Computed values

According to MACE-MPA-0+D3(BJ) (machine-learned potential), a neutral O monovacancy (V_O) (site 3 of 7) in triclinic Gd2CuS2Te2O14 (P-1) (42-atom cell, from the pure elements) has a formation energy of 3.22 eV. At the PBEsol level, O substituting for N (site 2 of 2) in Ta2N (P-31m) (16.7% O) shows a density of states within about 0.4 eV of the Fermi level of 0.435 states/eV per atom. At the r2SCAN level, neutral interstitial In (In_i) in trigonal thallium mercury indium chloride (TlHgInCl6) (P312) (27-atom cell) shows a calculated widest gap near the Fermi level of 1.059 eV and a calculated gap between filled and empty levels of 0.408 eV. According to HSE06, monoclinic copper iridium aluminum oxide (Cu7IrAl8O16) (C2/m) (close pair) (remark: doubtful: it includes the strain energy of another functional's geometry) has an interaction energy of the pair (negative for attraction) of -1.772 eV. At the HSE12 level, a (100)-oriented surface of tetragonal indium gallium aluminum phosphide (InGaAl2P4) (I-42m) (8.4 Å film) shows a calculated band gap of 1.94 eV. At the HSE06 level, a (10-10)-oriented surface of trigonal Y2Pt4InGa intermetallic (P-3m1) (11.5 Å film) shows a calculated band gap of 0.00 eV. At the r²SCAN+SOC level, Pb substituting for Li (Pb_Li) (site 1 of 3) in monoclinic lithium platinate (C2/m) (1 in 12) (remark: doubtful: it includes the strain energy of another functional's geometry) shows a substitution energy of 5.24 eV. At the r²SCAN+D3(BJ) level, monoclinic Cu8Li5Zn intermetallic (C2/m) (remark: doubtful: it includes the strain energy of another functional's geometry) shows a formation energy of -0.02 eV/atom. According to r2SCAN, trigonal vanadium germanide (V10Ge7) (P-31m) has a formation energy of -0.36 eV/atom. According to MACE-MPA-0 (machine-learned potential), hexagonal niobium chromium phosphide (NbCrP) (P-62m) has a formation energy of -0.75 eV/atom. According to r²SCAN+SOC, Li substituting for Au (Li_Au) (9-fold site) in tetragonal barium gold silicide (BaAu3Si) (I4mm) (1 in 15) (remark: doubtful: it includes the strain energy of another functional's geometry) has a substitution energy of -0.09 eV. According to HSE06, a (010)-oriented surface of double perovskite MgLa2PtO6 (5.6 Å film) has a surface energy of 1.49 J/m2. At the r²SCAN+rVV10 level, monoclinic manganese cobalt oxide (Mn2CoO6) (C2/m) (remark: not the ground state) shows a net magnetic moment of 0.78 μB/atom. At the r2SCAN level, Rb substituting for Cs (Rb_Cs) in tetragonal CsCaHF2 (P4/mmm) (1 in 8) shows a substitution energy of 0.09 eV. At the BEEF-vdW level, Co substituting for Pt (Co_Pt) in tetragonal PtAu2Zn intermetallic (I-4m2) (1 in 8) shows a density of states within about 0.4 eV of the Fermi level of 0.340 states/eV per atom, a spin polarisation near the Fermi level of -23.57 %, a net spin moment of the cell of 1.344 μB and a largest spin moment on one atom of 1.516 μB. According to HSE06, N substituting for O (N_O) in cubic radium scandium platinum oxide (Ra2ScPtO6) (Fm-3m) (1 in 24) (remark: doubtful: the cells may be in different spin or electronic states, so their differences needn't come from the stated change) has a density of states within about 0.4 eV of the Fermi level of 0.407 states/eV per atom. At the r2SCAN level, trigonal Ca2IrZn6 intermetallic (P-3m1) shows a formation energy of -0.33 eV/atom. At the AM05 level, hexagonal YRh2Sn intermetallic (P6_3/mmc) shows a density of states within about 0.2 eV of the Fermi level of 0.747 states/eV per atom. According to PBEsol, Se substituting for P (Se_P) in cubic titanium phosphide (Ti4P3) (I-43d) (1 in 12) has a density of states within about 0.4 eV of the Fermi level of 0.719 states/eV per atom. According to r2SCAN, tetragonal Nb2PtPd9 intermetallic (P4/mmm) has a lattice constant a of 3.933 Å and a lattice constant c of 11.81 Å. According to PBEsol, tetragonal SrMgPd2Ga intermetallic (I-4m2) has a density of states within about 0.4 eV of the Fermi level of 0.450 states/eV per atom. At the HSE12s level, the (11-20) surface of ThCu2P2 (P-3m1) (4.0 Å film) shows an electron affinity of 2.72 eV. At the r2SCAN level, a (0001)-oriented surface of hexagonal triiron silicide (P6_3/mmc) (4.1 Å film) shows a density of states within about 0.2 eV of the Fermi level of 1.081 states/eV per atom, a spin polarisation near the Fermi level of -51.30 % and a largest spin moment on one atom of 2.742 μB. At the r2SCAN level, a (110)-oriented surface of zircon-type scandium vanadate (12.0 Å film) shows a surface energy of 0.88 J/m2.